RuIr3 in Pmmm by DFT (LDA) (remark: doubtful: it includes the strain energy of another functional's geometry) => ΔE_f -0.01 eV/atom
LiTiRhGe in F-43m by DFT-HSE06 => ΔE_f -0.88 eV/atom
ZrAs2O6F2 in P-3m1 by DFT-PBEsol (remark: doubtful: it includes the strain energy of another functional's geometry) => ΔE_f -1.97 eV/atom
Bi4S4ICl3 in P3m1 by HSE06+D3(BJ) => ΔE_f -0.71 eV/atom
W2RuNi in I4/mmm by DFT-PBEsol => ΔE_f 0.00 eV/atom
MgLaZn2In in I-4m2 by DFT-HSE06 (remark: doubtful: it includes the strain energy of another functional's geometry) => ΔE_f -0.42 eV/atom
TaTiSi in Cmcm by r2SCAN+rVV10 => ΔE_f -0.54 eV/atom
Al2SeSBr2 in P-1 by optB88-vdW (remark: doubtful: it includes the strain energy of another functional's geometry) => ΔE_f -1.28 eV/atom